DFT results

free-standing α-Al2O3 in the corundum structure (R-3c, (10-10) slab, thickness = 12 cation layers), orientation given for a 4.8 × 4.8 × 13.0 Å bulk cell, each surface carrying 3 adsorbed NH3 per 62 Å² / r2SCAN+rVV10 (remark: not checked against measurements) / cation sublattice layer spacing L1–L2 (L1 at the surface, both faces averaged) 1.365 Å / cation sublattice layer spacing L2–L3 (L1 at the surface, both faces averaged) 1.409 Å / cation sublattice layer spacing L3–L4 (L1 at the surface, both faces averaged) 1.361 Å / cation sublattice layer spacing L4–L5 (L1 at the surface, both faces averaged) 1.375 Å / cation sublattice layer spacing L5–L6 (L1 at the surface, both faces averaged) 1.369 Å / cation sublattice layer spacing L6–L7 (L1 at the surface, both faces averaged) 1.375 Å
the sublimation Zn4(C2H7N2)4(Et)4(s) → Zn4(C2H7N2)4(Et)4(g) (C2H7N2 has SMILES CN(C)[NH-]), molecular crystal, space group P21/c, 4 formula units per primitive cell / rev-vdW-DF2 (remark: this method missed its lab check on differences between like compounds; this functional's sublimation energies depend on the pseudopotentials) / static-lattice sublimation energy 161.5 kJ/mol / enthalpy of sublimation at 298 K, estimated as the static sublimation energy minus 2RT 156.5 kJ/mol / energy required to separate the crystal into isolated molecules frozen at their crystal geometry 169.5 kJ/mol / intramolecular energy change on going from the crystal conformation to the relaxed gas-phase conformation -8.0 kJ/mol